Calculated properties

compound & symmetry & system & method & remark & net spin on the atom (in its Voronoi cell) [electrons] & net p spin on the atom (in its PAW sphere) [electrons] \\
\hline
rutile SnO2 & P42/mnm & Mg on Sn's site, charge +1, spin 3/2, about Cs symmetry, nucleus: Sn with 6 O at 2.02 to 2.08 Å, 4.26 Å from the atom with the most spin, mean of 2 alike & HSE & a lower, rearranged state exists; the ground state is unsure & -0.001 & -0.001 \\